{"formula": "YPt2Ga3", "sg": "P6/mmm", "xc": "DFT (r2SCAN)", "Ga 4p orbital occupancy per atom": 2.3, "centroid of the occupied Ga 4p PDOS (EF = 0) [eV]": -4.19}
{"formula": "NaPaNpSe4", "sg": "Imma", "xc": "r²SCAN+rVV10", "Pa 6d orbital occupancy per atom": 2.3, "Pa 5f orbital occupancy per atom": 1.8, "occupied Pa 5f band center relative to the valence band maximum [eV]": -1.04, "Np 6d orbital occupancy per atom": 1.8, "Np 5f orbital occupancy per atom": 4.2, "occupied Np 5f band center relative to the valence band maximum [eV]": -0.85}